DFT-r2SCAN gives Cd3Mg2SeTe4 (space group I-4m2) (at 4 GPa) a calculated bandgap of 1.83 eV.
DFT-r2SCAN predicts that monoclinic Cu₂SnTe₃ (space group Cm) has a DOS near EF (about ±0.4 eV) of 0.169 states/eV per atom.
DFT-PBEsol predicts that monoclinic NaC₂O₂ (space group C2/m) (remark: doubtful) has a reciprocal of the direction-averaged inverse hole effective mass of 2.755 m_0.
DFT-HSE06 gives tetragonal ScTiPt₄Al₂ (space group P4/mmm) (on the lattice of ScTiNi4Al2) a lowest zone-center optical phonon frequency (negative if imaginary) of 32.81 cm^-1.
DFT-r2SCAN gives trigonal CsNbTeO₆ (space group P312) a calculated bandgap of 2.49 eV.
DFT (LDA) predicts that monoclinic CaCdVO₄ (space group Cm) has a largest single-site spin moment (m_max) of 1.098 μB.
PET-MAD-S 1.6 (machine-learned potential) gives HfPt2Au (space group I4/mmm) (-0.5% biaxial strain in the (001) plane) a lowest zone-center optical phonon frequency (negative if imaginary) of 107.3 cm^-1.
DFT-HSE06 gives tetragonal LaOBr (space group P4/nmm) (at 0.5 GPa) a lowest zone-center optical phonon frequency (negative if imaginary) of 87.12 cm^-1.
BEEF-vdW gives 1T-SiTe₂ (+2% uniaxial strain along [11-20], other dimensions held) a mean carrier speed at the Fermi energy of 4.793 10⁵ m/s, a strain energy of 2.411 meV per atom and a σ_uniaxial (tensile > 0) of 1.298 GPa.
DFT-r2SCAN gives PbPO2Br (space group I4mm) an atomic volume of 17.6 A^3/atom.
DFT-PBEsol gives Ba2OsH6 (space group Fm-3m) a calculated lowest direct bandgap of 2.192 eV.
PBEsol+DMFT predicts that monoclinic CuBi₂VO₆ (space group C2/m) (on the lattice of CuBi2MnO6) has a highest long-lived on-site d-electron moment in the paramagnetic (PM) phase of 1.007 μB and a max. instantaneous d moment of 1.596 μB.
DFT-PBEsol predicts that rhombohedral Sc₄InAl₂N₇ (space group R3m) has an incompressibility of 218 GPa.
DFT-r2SCAN predicts that monoclinic MgSiP₂O₈ (space group C2/m) has a reciprocal of the direction-averaged inverse hole effective mass of 1.733 m_0.
DFT-HSE06 predicts that rhombohedral LaIrCo₂ (space group R3̄m) (on the lattice of LaFeCo2) has a net magnetic moment μ of 1.01 Bohr magnetons per atom.
DFT-PBEsol predicts that trigonal NbW₃Mo₂C₃ (space group P3m1) has a C33 of 529.4 GPa, a C44 of 156.8 GPa, a Hill-averaged Poisson ratio of 0.269, a polycrystalline P-wave velocity of 6.383 km/s, an aggregate shear-wave velocity VS of 3.588 km/s and an elastic-constant Debye temperature TD of 511.7 K.
DFT (LDA) predicts that Na2TlPSe4 (space group I-42m) (at 6 GPa) has a lowest zone-center optical phonon frequency (negative if imaginary) of -51.06 cm^-1, a mean electronic dielectric constant ε∞ of 8.645, a directionally averaged long-wavelength refractive index of 2.940 and a Δn (ne − no) of 0.240.
DFT-HSE06 predicts that rhombohedral Sc₄Pt₃ (space group R3̄m) (remark: doubtful: it includes the strain energy of another functional's geometry) has a heat of formation of -1.29 eV atom⁻¹.
DFT-HSE06 predicts that monoclinic Ta₃WAs₄ (space group C2) has an atomic volume of 16.8 A^3/atom.
DFT-r2SCAN predicts that YMg2SbO6 (space group R3) has an effective mass of electrons of 0.45 m_0.
PET-OMAD-S (machine-learned potential) predicts that trigonal ordered Hg₀.₅Zn₀.₅S (space group P3m1) (remark: without LO-TO splitting) has an ω_max(Γ) of 330 cm^-1.
DFT-r2SCAN gives rhombohedral Hg₄Zn₃Se₂Te₅ (space group R3m) (+0.8% biaxial strain in the (11-20) plane) a strain perpendicular to the (112̄0) plane of -0.740 %.
DD-RSH-CAM gives rhombohedral CB₄Cl₆O (space group R3m) (at 3 GPa) a calculated lowest direct bandgap of 6.940 eV.
DFT-PBEsol predicts that monoclinic ordered ZnSe₀.₇₅Te₀.₂₅ (space group Cm) has an effective mass of electrons of 0.09 m_0.
MACE-MPA-0 (machine-learned potential) gives monoclinic Al₂In₂PAsSb₂ (space group Cm) (-1% uniaxial strain along [100]) a lowest zone-center optical phonon frequency (negative if imaginary) of 41.14 cm^-1.
DFT-PBEsol gives Sr4Mg2SbAs3 (space group Cm) a reciprocal of the direction-averaged inverse hole effective mass of 0.368 m_0, a Hill shear modulus of 25.01 GPa, a Young's modulus (Voigt–Reuss–Hill average) of 62.27 GPa, a highest Γ-point phonon frequency of the simulation cell of 272.9 cm^-1, an enthalpy of mixing ΔH_mix from the Cmc21 end members Sr₂MgSb₂ and Sr₂MgAs₂ of 2.297 meV per atom and a Hill-averaged Poisson ratio of 0.245.
r²SCAN+D3(BJ) predicts that monoclinic PtSeTe (space group C2/m) (+2.25% shear strain between [010] and [001]) has a DOS near EF (about ±0.2 eV) of 0.334 states/eV per atom, a strain energy of 2.017 meV per atom and a shear stress τ of 1.247 GPa.
optPBE-vdW predicts that orthorhombic W₂V₂CN₃ (space group Cmmm) (on the lattice of Ti2V2CN3) has a DOS near EF (about ±0.2 eV) of 0.722 states/eV per atom.
MACE-MPA-0 (machine-learned potential) gives orthorhombic Hf₃Ru₆In₂Ga (space group Immm) an aggregate shear-wave velocity VS of 2.806 km/s and an elastic-constant Debye temperature TD of 366.9 K.
DFT-PBEsol gives monoclinic Mn₂FeCoAs₈ (space group C2/m) a net magnetic moment μ of 0.08 Bohr magnetons per atom.
MACE-MPA-0 (machine-learned potential) predicts that tetragonal LiCa₂AsO (space group P4/mmm) has an atomic volume of 18.3 A^3/atom.
optB86b-vdW gives orthorhombic YGe₃ (space group Cmcm) (+2% uniaxial strain along [010]) a DOS near EF (about ±0.2 eV) of 0.305 states/eV per atom.